LDA run on O-deficient, Zn-doped monoclinic ZrO2 (P21/c), 3.12% of cation sites holding Zn and 1.56% of O sites empty for charge neutrality, stress-free, one quasi-random Zr31ZnO63 cell (remark: not checked against measurements) finished: ΔE relative to the polar Pca2_1 phase = -39.1 meV per formula unit
PBEsol run on O-deficient, Sm-doped monoclinic Hf0.5Zr0.5O2 (P21/c), 6.25% of cation sites holding Sm and 1.56% of O sites empty for charge neutrality, stress-free, one quasi-random Hf15Zr15Sm2O63 cell (remark: not checked against measurements) finished: ΔE relative to the polar Pca2_1 phase = -40.4 meV per formula unit
HSE06 on r²SCAN+rVV10 geometries run on non-polar orthorhombic (Pbcn) HfO2 with Al on 3.12% of the cation sites and F on 1.56% of the anion sites, stress-free, one quasi-random Hf31AlO63F cell (remark: not checked against measurements) finished: ΔE relative to the polar Pca2_1 phase = -13.3 meV per formula unit
LDA run on N-doped m-ZrO2 (P21/c), 6.25% of anion sites substituted, with 3.12% compensating O vacancies, stress-free, Zr32O58N4 cell (remark: not checked against measurements; the polar phase is strongly distorted; a more distorted form of the stress-free polar phase is lower) finished: ΔE relative to the polar Pca2_1 phase = -53.2 meV per formula unit
LDA run on monoclinic (P21/c) Hf0.25Zr0.75O2 with uncompensated vacancies on 6.25% of the O sites, stress-free, one quasi-random Zr24Hf8O60 cell (remark: not checked against measurements) finished: ΔE relative to the polar Pca2_1 phase = -28.9 meV per formula unit
r2SCAN run on tetragonal ZrO2 in P42/nmc with Ga at 6.25% and Sc at 6.25% of the cation sites and O vacancies at 3.12% of the O sites for charge neutrality, stress-free, one quasi-random Zr28Ga2Sc2O62 cell (remark: the same calculation in r2SCAN+rVV10 missed its lab check; the polar phase is strongly distorted) finished: ΔE relative to the polar Pca2_1 phase = -23.0 meV per formula unit
LDA run on Nb,N-codoped t-HfO2 (P42/nmc) with 12.5% Nb on the cation sublattice and 6.25% N on the anion sublattice, stress-free, one quasi-random Hf28Nb4O60N4 cell (remark: the same calculation in r2SCAN+rVV10 missed its lab check) finished: ΔE relative to the polar Pca2_1 phase = 64.7 meV per formula unit
r2SCAN run on O-deficient, Dy-doped monoclinic ZrO2 (P21/c), 12.5% of cation sites holding Dy and 3.12% of O sites empty for charge neutrality, stress-free, one quasi-random Zr28Dy4O62 cell (remark: not checked against measurements; a more distorted form of the stress-free polar phase is lower) finished: ΔE relative to the polar Pca2_1 phase = -40.8 meV per formula unit